Simulation summary

- Mg2ScAg (P4mm, #99), with the lattice vectors of Mg2ScCu: DFT (LDA) electronic density of states near the Fermi level (within about 0.2 eV) 0.640 states/eV per atom, average band velocity magnitude at E_F 5.032 10⁵ m/s
- Li4CuNBrCl (Imm2, #44): hybrid DFT (HSE06) highest Γ-point phonon frequency of the simulation cell 754.2 cm-1, ΔH_mix relative to Li4CuNBr2 (Immm) and Li4CuNCl2 (Immm) 3.710 meV atom⁻¹
- NaRb2N (C2): DFT-PBEsol ΔE_f 0.42 eV per atom
- RbSiH2 (C2, #5), +1% equibiaxial strain in (100): HSE03 calculated band-gap energy 2.69 eV
- L12 FePd3 (Pm-3m): SevenNet-l3i5 (machine-learned potential) atomic volume 14.8 A^3/atom
- Au4Si (I-42m): DFT-PBEsol electronic density of states near the Fermi level (within about 0.2 eV) 0.127 states/eV per atom
- Al2B3N5 (Imm2, #44), at p = 9 GPa: HLE17 calculated E_g (direct) 4.391 eV
- Ta2Rh (I4/mcm, #140), with the lattice vectors of Ta2Co: DFT (r2SCAN) e-ph resistivity at 300 K (I ∥ ab) 40.91 μΩ·cm, phonon-induced electrical resistivity in the c direction at 300 K 36.36 μΩ·cm, λ_e-ph 0.428, electron mean free path at 300 K 4.266 nm
- RuGe2 (C2/m, #12), at p = 20 GPa: hybrid DFT (HSE06) atomic volume 13.9 A^3/atom
- Sr2P (R-3m, #166): rVV10 calculated band-gap energy 0.00 eV
- Ca3SnSe4 (P4/mmm), -2.4% biaxial strain in the (001) plane: DFT-PBEsol E(ε) − E(0) 14.00 meV atom⁻¹, average in-plane stress (tensile positive) -3.876 GPa
- TiSn3O8 (Immm, #71): DFT (r2SCAN) (remark: doubtful: two programs disagree under PBEsol) static relative permittivity 19.9
- HfNb3C2N2 (Pmmm): hybrid DFT (HSE06) calculated band-gap energy 0.00 eV
- PdZn7 (Fm-3m, #225): PET-OMAD-S (machine-learned potential) v_L (polycrystal) 3.943 km s⁻¹, aggregate shear-wave velocity V_S 1.578 km s⁻¹, Θ_D (elastic) 222.3 K
- LiGeNO (Pmmn): DFT (LDA) effective mass of electrons 0.33 m_0
- rock-salt InAs (Fm-3m, #225), -4.5% [110] uniaxial strain, lateral dimensions fixed: DFT (r2SCAN) (remark: doubtful) E(ε) − E(0) 20.30 meV atom⁻¹
- Al5N2P2As (Imm2, #44): DFT-PBEsol lowest Γ-point phonon frequency excluding acoustic modes (imaginary reported as negative) 82.50 cm-1, mean clamped-ion dielectric constant 8.175, orientationally averaged refractive index in the long-wavelength limit 2.859
- Tl3VO4 (Imm2, #44): hybrid DFT (HSE06) calculated band-gap energy 3.57 eV
- TiSiC2 (P-4m2), +2% uniaxial strain along [001], other dimensions held: hybrid DFT (HSE06) calculated band-gap energy 0.98 eV
- InGeAsS (P3m1): HSE06+D3(BJ) calculated band-gap energy 1.09 eV
- Ag2Sc4BiAsSe4 (C222, #21): DFT (r2SCAN) ΔE_f -1.01 eV per atom
- CsOsF6 (R-3, #148), +3% [1-100] uniaxial strain, lateral dimensions fixed: r2SCAN0 calculated band-gap energy 5.03 eV
- Sr2PdAl (R3m, #160): hybrid DFT (HSE06) calculated band-gap energy 0.00 eV
- CoAl (R-3m, #166): DFT (r2SCAN) cell parameter a 3.990 Å, c lattice constant 4.885 Å, D_calc 6.354 g/cm3, mean distance to the closest neighbouring atom 2.442 Å, mean nearest-neighbour (NN) distance of aluminum for a coordination number of 8 2.443 Å [measured: CoAl (cubic, Pm-3m): density = 6.04 g/cm³ (theoretical density)]
- Ti4S3O3 (C2, #5): DFT-PBEsol atomic volume 13.9 A^3/atom
- GaAlB2As2P2 (Pm, #6): hybrid DFT (HSE06) atomic volume 17.0 A^3/atom
- ordered ScSb0.2P0.8 (Immm, #71), with the lattice vectors of Y5SbP4: AM05 calculated band-gap energy 0.00 eV
- Cu2AlGaI8 (C2): DFT (LDA) (remark: doubtful: it includes the strain energy of another functional's geometry) ΔH_mix relative to CuGaI4 (I-4) and CuAlI4 (I-4) -0.045 meV atom⁻¹
- Au3Pd2 (Immm, #71): hybrid DFT (HSE06) lowest Γ-point phonon frequency excluding acoustic modes (imaginary reported as negative) 59.62 cm-1
- Sc3TiIn4 (I4/mmm): SevenNet-l3i5 (machine-learned potential) C44 32.60 GPa, isotropic Poisson ratio (VRH) 0.347, v_L (polycrystal) 4.216 km s⁻¹, aggregate shear-wave velocity V_S 2.038 km s⁻¹, Θ_D (elastic) 243.9 K
- Cu2AlSi (Fm-3m, #225): SevenNet-l3i5 (machine-learned potential) atomic volume 13.0 A^3/atom
- FePt2 (C2/m, #12): BEEF-vdW electronic density of states near the Fermi level (within about 0.4 eV) 0.814 states/eV per atom, spin polarisation in the vicinity of the Fermi level -32.09 %, largest atomic spin magnetic moment 3.050 μB